Computed values

AlBi2FeO6 in R3, no. 146, +0.75% uniaxial deformation along [0001] by PBEsol (remark: not the ground state) -> mean ε_trans -0.112 %
Ba2O6PbZr in P4/mmm, no. 123, +2% uniaxial deformation along [110] by PBEsol -> lattice parameter a 4.270 Å, unit-cell parameter c 8.411 Å, density ρ 7.246 g cm⁻³, mean NN distance 2.280 Å, shortest O nearest-neighbour distance 2.054 Å, maximum first-shell bond length around oxygen 2.151 Å
InN6Sc2Y3 in P3m1, no. 156, +1% equibiaxial strain in (0001) by PBE -> reciprocal of the direction-averaged inverse hole effective mass 0.605 m_e, E_strain 3.023 meV atom⁻¹, half-trace of the in-plane stress tensor (compression negative) 3.712 GPa
MoN2Nb in P-6, no. 174 by PBEsol -> average volume per atom 10.9 Å^3/atom